Simulation summary

At the LC-ωPBE-D3(BJ)/SMD//B3LYP-D4 with no outer waters level, the aqueous conversion of [FeF3(OH)(H2O)2]⁻ (distorted octahedral, sextet) to [FeF3(OH)(H2O)]⁻ (trigonal bipyramidal, sextet) (balanced by liquid water) (remark: not checked against measurements) shows a standard Gibbs energy change at 25 °C of -15.1 kJ/mol.

At the r2SCAN-D4/SMD//B3LYP-D4 with no outer waters level, the aqueous conversion of [Ce(C5H7O2)(OH)(H2O)5]⁺ (dodecahedral, doublet, ligand bound by 2 carbonyl O) to [Ce(C5H7O2)(OH)(H2O)3]⁺ (octahedral, doublet, ligand bound by 2 carbonyl O) (balanced by liquid water; ligand, in any protonation state: acetylacetonate) (remark: not checked against measurements; Ce's f orbital was held fixed, which can move it by several kJ/mol) shows a standard Gibbs energy change at 25 °C of 2.4 kJ/mol.

According to ωB97M-V/SMD//B3LYP-D4 with 12 explicit outer waters and a learned potential's vibrations, the aqueous conversion of [InF2(OH)(H2O)3] (octahedral, singlet) to [InF2(OH)(H2O)4] (pentagonal bipyramidal, singlet) (liquid water as the balancing species) (remark: not checked against measurements; unsure by about 10 kJ/mol) has a standard Gibbs energy change at 25 °C of 29.0 kJ/mol.

At the ωB97M-V/SMD//B3LYP-D4 with no outer waters level, the aqueous conversion of [Ni(C2HO4)(H2O)5]⁺ (octahedral, triplet, ligand bound by 1 carboxyl O, protonated at carboxyl O) to [Ni(C2HO4)(H2O)4]⁺ (octahedral, triplet, ligand bound by 2 carboxyl O, protonated at carboxyl O) (balanced by liquid water; ligand, in any protonation state: oxalate) (remark: not checked against measurements) shows a standard Gibbs energy change at 25 °C of -3.2 kJ/mol.

According to LC-ωPBE-D3(BJ)/SMD//B3LYP-D4 with no outer waters, the aqueous-phase transformation of octahedral [InCl(OH)(H2O)4]⁺ (S = 0) into trigonal bipyramidal [InCl(OH)(H2O)3]⁺ (S = 0) (liquid water as the balancing species) (remark: not checked against measurements) has a standard Gibbs energy change at 25 °C of 5.8 kJ/mol.

According to PBE0-D3(BJ)/SMD//B3LYP-D4 with no outer waters, the aqueous conversion of [ZrF(H2O)7]³⁺ (dodecahedral, singlet) to [ZrF(H2O)8]³⁺ (tricapped trigonal prismatic, singlet) (liquid water as the balancing species) (remark: not checked against measurements) has a standard Gibbs energy change at 25 °C of 24.6 kJ/mol.

At the LC-ωPBE-D3(BJ)/SMD//B3LYP-D4 with no outer waters level, the aqueous conversion of [Sc(C2O4)(H2O)5]⁺ (capped trigonal prismatic, singlet, ligand bound by 2 carboxyl O) to [Sc(C2O4)(H2O)4]⁺ (octahedral, singlet, ligand bound by 2 carboxyl O) (balanced by liquid water; ligand, in any protonation state: oxalate) (remark: not checked against measurements) shows a standard Gibbs energy change at 25 °C of -1.7 kJ/mol.

According to LC-ωPBE-D3(BJ)/SMD//B3LYP-D4 with no outer waters, the aqueous conversion of [NbO(OH)2(H2O)3]⁺ (distorted octahedral, singlet) to [NbO(OH)2(H2O)2]⁺ (trigonal bipyramidal, singlet) (liquid water as the balancing species) (remark: not checked against measurements) has a standard Gibbs energy change at 25 °C of 16.9 kJ/mol.